Simulation summary

transition-state theory on r²SCAN+rVV10 run on amorphous HfO2 with 6.7 OH/nm², trichloro(propyl)silane adsorbed, 1.19 nm² supercell (remark: not checked against measurements; includes a rearrangement of the surface; one patch of a glass that a learned potential made) finished: Arrhenius activation energy of molecular desorption (250 °C) = 0.84 eV, log10 of the prefactor of molecular desorption in s⁻¹ (250 °C) = 18.9, log10 of the rate constant of molecular desorption in s⁻¹ (150 °C) = 8.9, log10 of the rate constant of molecular desorption in s⁻¹ (250 °C) = 10.8, log10 of the rate constant of molecular desorption in s⁻¹ (350 °C) = 12.1, log10 of the rate constant of molecular desorption in s⁻¹ (450 °C) = 13.0
transition-state theory on r²SCAN+rVV10 run on amorphous SiO2 with 4.1 Si-CH3 per nm², reaction RuCp2 → Ru(C5H5)* + C5H5* (opening one of the surface's Si-O bonds; RuCp2 = bis(cyclopentadienyl)ruthenium), 1.45 nm² cell, gas at 10 Pa (remark: this method missed its lab check on sticking probabilities; may include the release of crowding strain; one patch of a glass that a learned potential made; the saddle may be that of another motion; the slab may have a lower form) finished: Arrhenius activation energy of the reaction from the adsorbed state (250 °C) = 4.62 eV, log10 of the prefactor of the reaction from the adsorbed state in s⁻¹ (250 °C) = 12.5, log10 of the rate constant of the reaction from the adsorbed state in s⁻¹ (250 °C) = -32.0, log10 of the reverse rate constant in s⁻¹ (250 °C) = 10.1, log10 of the forward rate per site in s⁻¹, ignoring the reverse reaction (250 °C) = -39.9
transition-state theory on optB88-vdW//r²SCAN+rVV10 run on bare TiN(100), reaction C4H10N* → C4H8 + NH2* at a full inhibitor layer of butylamine (bound by BuNH2 → C4H10N* + ½ H2; 5.6 per nm²), 1.78 nm² cell (remark: r2SCAN+rVV10 missed its lab check on layers' densities and losses; with estimated vibrations) finished: log10 of the net rate per site in s⁻¹, ignoring competing reactions (150 °C) = -15.4, log10 of the net rate per site in s⁻¹, ignoring competing reactions (250 °C) = -10.0, log10 of the net rate per site in s⁻¹, ignoring competing reactions (350 °C) = -6.4, log10 of the net rate per site in s⁻¹, ignoring competing reactions (450 °C) = -3.8
transition-state theory on optB88-vdW//r²SCAN+rVV10 run on clean (0001) facet of Ru, bis(ethylcyclopentadienyl)ruthenium adsorbed on a full inhibitor layer of (3-aminopropyl)triethoxysilane (bound by APTES → SiC9H22NO3* + ½ H2; 1.3 per nm²), 10 Pa gas pressure, 1.57 nm² cell (remark: not checked against measurements; with estimated vibrations) finished: log10 of the equilibrium fractional coverage by the intact molecule, ignoring reactions (250 °C) = -3.9
transition-state theory on rev-vdW-DF2//r²SCAN+rVV10 run on disordered RuO2 layer on Ru(0001), with 3.8 OH per nm² (a model of ruthenium's native oxide), tetrakis(dimethylamido)molybdenum adsorbed, 1.57 nm² cell (remark: not checked against measurements; includes a change of the surface's moments; includes a rearrangement of the surface; its electronic state is in doubt; one patch of a glass that a learned potential made) finished: Arrhenius activation energy of molecular desorption (250 °C) = 3.01 eV, log10 of the rate constant of molecular desorption in s⁻¹ (150 °C) = -14.1, log10 of the rate constant of molecular desorption in s⁻¹ (250 °C) = -7.2, log10 of the rate constant of molecular desorption in s⁻¹ (350 °C) = -2.6, log10 of the rate constant of molecular desorption in s⁻¹ (450 °C) = 0.7
transition-state theory on optB88-vdW//r²SCAN+rVV10 run on clean (100) facet of Cu, MoCl5 adsorbed on a full inhibitor layer of aniline (bound by aniline → C6H6N* + ½ H2; 3.9 per nm²), less one molecule per cell,, 10 Pa gas pressure, 1.01 nm² cell (remark: not checked against measurements; the inhibitors move aside, over an unknown barrier; with estimated vibrations) finished: log10 of the equilibrium fractional coverage by the intact molecule, ignoring reactions (400 °C) = 0.0
ωB97M-V//r²SCAN+rVV10 run on amorphous Al2O3 with 7.2 OH/nm², reaction O-H* + InCp → O-In* + CpH (InCp = (cyclopentadienyl)indium) at a full inhibitor layer of aniline (bound by aniline + OH* → C6H6N* + H2O; 4.5 per nm²), 1.11 nm² supercell (remark: not checked against measurements; one patch of a glass that a learned potential made; the slab has a lower form) finished: transition-state energy (relative to the separated reactants) = 1.53 eV, activation barrier (from the adsorbed state) = 1.94 eV, shift of the transition-state energy by the inhibitor (inhibited less uninhibited surface, each at its best site) = 1.48 eV, reaction energy (from the separated reactants to the adsorbed products) = -0.02 eV, reaction energy (from the separated reactants to the separated products) = 0.33 eV
transition-state theory on HSE06-D3(BJ)//r²SCAN+rVV10 run on β-Si3N4(0001) with 6.0 Si-H and 6.0 NH per nm², reaction N-H* + Ru(EtCp)2 → N-Ru(EtCp)* + EtCpH (Ru(EtCp)2 = bis(ethylcyclopentadienyl)ruthenium), 1.50 nm² cell, gas at 10 Pa (remark: r2SCAN+rVV10 missed its lab check on sticking probabilities; with estimated vibrations) finished: log10 of the rate constant of the reaction from the adsorbed state in s⁻¹ (250 °C) = -18.4
transition-state theory on HSE06-D3(BJ)//r²SCAN+rVV10 run on Si(100)-(2×1), with one OH and one H on each dimer, and every OH on the same side of the row, reaction O-[C3H9Si]* + MoCl5 → O-MoCl4* + [C3H9Si]Cl at a full inhibitor layer of (dimethylamino)trimethylsilane (bound by SiMe3(NMe2) + H* → SiC3H9* + C2H7N; 3.4 per nm²), 1.18 nm² cell, gas at 10 Pa (remark: not checked against measurements; an electron may have moved between the precursor and the surface; from a constrained structure, not a true saddle; its electronic state is in doubt; with estimated vibrations) finished: log10 of the rate constant of the reaction from the adsorbed state in s⁻¹ (400 °C) = -21.2
transition-state theory on optB88-vdW//r²SCAN+rVV10 run on bare (010) surface plane of NiSi (Pnma indexing, shortest cell edge along b), tetrakis(dimethylamido)hafnium adsorbed on a full inhibitor layer of aniline (bound by aniline → C6H6N* + H*; 2.7 per nm²), 1.13 nm² supercell (remark: not checked against measurements; the slab has a lower form; with estimated vibrations) finished: Arrhenius activation energy of molecular desorption (250 °C) = 1.20 eV, log10 of the rate constant of molecular desorption in s⁻¹ (150 °C) = 4.7, log10 of the rate constant of molecular desorption in s⁻¹ (250 °C) = 7.5, log10 of the rate constant of molecular desorption in s⁻¹ (350 °C) = 9.4
rev-vdW-DF2//r²SCAN+rVV10 run on clean (110) facet of Mo, reaction MoO2Cl2 → MoOCl2* + O* at a full inhibitor layer of pinacolborane (bound by HBpin → BC6H12O2* + ½ H2; 2.6 per nm²), 1.54 nm² supercell (remark: not checked against measurements; from a constrained structure, not a true saddle; the top may be a constrained point on the way into the layer) finished: transition-state energy (relative to the separated reactants) = 0.86 eV, shift of the transition-state energy by the inhibitor (inhibited less uninhibited surface, each at its best site) = 5.51 eV
transition-state theory on r²SCAN+rVV10 run on clean (110) facet of W, HfCl4 adsorbed on a full inhibitor layer of (tert-butyl)(dimethylamino)dimethylsilane (bound by SiMe2(tBu)(NMe2) → SiC8H20N* + ½ H2; 2.0 per nm²), 1.48 nm² supercell (remark: not checked against measurements; it binds more strongly between the inhibitors; rates may be too high at low temperature; with estimated vibrations) finished: Arrhenius activation energy of molecular desorption (250 °C) = 0.37 eV, log10 of the prefactor of molecular desorption in s⁻¹ (250 °C) = 16.5, log10 of the rate constant of molecular desorption in s⁻¹ (150 °C) = 12.1, log10 of the rate constant of molecular desorption in s⁻¹ (250 °C) = 12.9
r²SCAN+rVV10 run on dimerized (100) face of Si0.5Ge0.5 (2×1 reconstruction, every dimer atom singly H-terminated), reaction Ge-H* + GeCl4 → Ge-GeCl3* + HCl, 1.22 nm² supercell (remark: not checked against measurements; one random arrangement of the alloy) finished: reaction energy (from the separated reactants to the separated products) = -0.42 eV
r²SCAN+rVV10 run on clean c-TaN(100), distorted, full inhibitor layer of aniline (bound by aniline → C6H6N* + ½ H2), 1.54 nm² slab cell, inhibitor loading 3.9 molecules/nm² (remark: this method missed its lab check on layers' densities and losses; its electronic state is in doubt) finished: mean reaction energy per molecule = -1.98 eV
transition-state theory on HSE06-D3(BJ)//r²SCAN+rVV10 run on amorphous TiO2 with 4.1 OH per nm², carrying the product of O-H* + Mo(NMe2)4 → O-Mo(NMe2)3* + HNMe2, reaction Mo(NMe2)3* + H2 → MoH(NMe2)2* + HNMe2, 1.46 nm² cell, gas at 10 Pa (remark: not checked against measurements; a lower path may exist; one patch of a glass that a learned potential made; the precursor's own reaction is doubtful) finished: Arrhenius activation energy of the reaction from the adsorbed state (250 °C) = 0.69 eV, log10 of the rate constant of the reaction from the adsorbed state in s⁻¹ (250 °C) = 3.0, log10 of the reverse rate constant in s⁻¹ (250 °C) = 6.2, log10 of the forward rate per site in s⁻¹, ignoring the reverse reaction (250 °C) = -4.4
rev-vdW-DF2//r²SCAN+rVV10 run on clean NiAl(110) surface, MoO2Cl2 adsorbed on a full inhibitor layer of aniline (bound by aniline → C6H6N* + ½ H2; 4.3 per nm²), less one molecule per cell,, 0.92 nm² supercell (remark: not checked against measurements) finished: molecular adsorption energy (negative if bound) = -1.93 eV
transition-state theory on r²SCAN+rVV10 run on clean (111) facet of Pt, reaction MoO2Cl2 → MoO2Cl* + Cl* at a full inhibitor layer of pyridine (bound by pyridine → C5H4N* + ½ H2; 4.2 per nm²), 10 Pa gas pressure, 1.67 nm² cell (remark: not checked against measurements; from a constrained structure, not a true saddle; the inhibitors move aside, over an unknown barrier; the top may be a constrained point on the way into the layer; with estimated vibrations) finished: log10 of the reverse rate constant in s⁻¹ (400 °C) = 9.8